Computed values

PET-OMat-S (machine-learned potential) predicts that GaAl2N2Sb (P3m1) has a formation enthalpy of -0.44 eV atom⁻¹.